Computed values

Compound	Space group	Case	Theory	Remark	Result
Cr₂₃C₆	Fm3̄m, No. 225	substitutional Ge impurity at the Cr site (Ge_Cr) (12-fold site), 1 in 23	LDA	-	substitution energy -0.85 eV
CuInW₂O₈	P2, No. 3	neutral W self-interstitial (Wᵢ), 24-atom cell	PBEsol+U+SOC	doubtful: the moment doesn't fit the electron count, so bands are partly filled on this k-mesh	net spin moment of the cell 1.709 μB; largest spin moment on one atom 1.016 μB; largest orbital moment on one atom, in size 0.206 μB
Sr₂OPo	P4/nmm, No. 129	-	PET-MAD-S 1.6+D3(BJ) (machine-learned potential)	-	elastic constant C44 13.93 GPa; Poisson's ratio (Hill average) 0.303; longitudinal speed of sound in a polycrystal 3.605 km/s; transverse speed of sound in a polycrystal 1.918 km/s; elastic Debye temperature 211.7 K
Pd₂AgSb (110) surface	Fm3̄m, No. 225	6.8 Å film	mBEEF	doubtful	density of states within about 0.2 eV of the Fermi level 0.461 states/eV per atom
Ga6Te5Se	-	Hg substituting for Ga (site 2 of 6) in a sheet, 1 in 18	LDA	doubtful	work function 5.14 eV
In8Te4Se3S	P3m1	Br substituting for Te (site 1 of 4), 1 in 12	r2SCAN+D3(BJ)	-	lattice constant a 4.164 Å; lattice constant c 34.43 Å; mean distance from the doped site to its 3 nearest neighbours 2.840 Å; change in volume per atom 0.272 %
thortveitite-type yttrium disilicate	-	substitutional Ba impurity at the Y site (Ba_Y), 1 in 6	BLYP	-	net spin moment of the cell 0.992 μB; largest spin moment on one atom 0.217 μB
SrCaNI	R-3m	-	r2SCAN+D3(BJ)-ATM+SOC	-	mean electron mass 0.54 m_e
YAu2	I4/mmm	(001) surface, 13.4 Å film	LDA	-	density of states within about 0.2 eV of the Fermi level 0.638 states/eV per atom
Co2ZrGe2	I4/mmm	-	r2SCAN	-	density of states within about 0.2 eV of the Fermi level 0.527 states/eV per atom
Fr2Ni3S4	Fmmm	(110) surface, 10.1 Å film	HSE06	-	largest spin moment on one atom 0.811 μB
CuBiO₂ (010) surface	C2/m, No. 12	7.2 Å film	r2SCAN+D3(BJ)	-	electron affinity 2.95 eV